First-principles data

We ran BLYP+D3 on a Ga-on-Zn substitution in ordered Hg0.5Zn0.5S [P3m1] (substituted fraction x = 1/9) and found that its computed largest gap near E_F is 0.416 eV and its computed energy gap between occupied and unoccupied states is 0.000 eV.

When a neutral O vacancy (site 5 of 5) in Ba2SrTi3O9 [Pm] (cell size N_atoms = 30) is calculated with PBEsol, the average outward displacement of the defect's nearest neighbors is 0.070 angstrom and the maximum host-atom displacement Δr_max is 0.129 angstrom.

When Be2Si2AsP3 [Pm] is calculated with rVV10, the near-Fermi-level density of states (DOS, window half-width ≈ 0.4 eV) is 0.070 states/eV per atom.

When a Sn-on-Ga substitution (site 1 of 2) in In2GaN3 [P3m1] (substituted fraction x = 1/6) is calculated with PBE (remark: doubtful), the substitution energy is 1.0 eV.

When a Bi-on-Sn substitution (4-fold site) in Sn5C3 [P-43m] (substituted fraction x = 1/20) is calculated with optB88-vdW, the substitution energy is 0.3 eV.

When a β-lutetium pyrosilicate(110) slab (t_film = 15.9 Å) is calculated with HSE06@PBE, the EA is 2.1 eV.

We ran r²SCAN on KNa2SbS4 [I-42m] (remark: doubtful: the cell and its end members may not have kept one structure) and found that its mixing enthalpy with respect to I-43m Na3SbS4 and I-43m K3SbS4 is -6.275 meV per atom.

When a Zn-on-Au substitution (8-fold site) in Ni3Au3Sn2 [R-3m] (16.7% Zn substitution) is calculated with r²SCAN+rVV10+SOC, the near-Fermi-level density of states (DOS, window half-width ≈ 0.4 eV) is 0.443 states/eV per atom.

When an ordered Cd0.5Hg0.5S(11-20) slab [R3m] (t_film = 4.2 Å) is calculated with PBEsol, the valence band maximum below the vacuum level is 5.8 eV.

When the (100) surface of In5As3Sb2 [I-4m2] (8.9 Å film) is calculated with PBEsol, the EA is 4.0 eV.

When a PdAg2ZnAl4(010) slab [Amm2] (t_film = 4.5 Å) is calculated with PBE, the E_vac − E_F is 4.3 eV.

When C substituting for P in BaMn2P2 [I4/mmm] (1 in 10) is calculated with PBEsol, the substitution energy is 1.9 eV.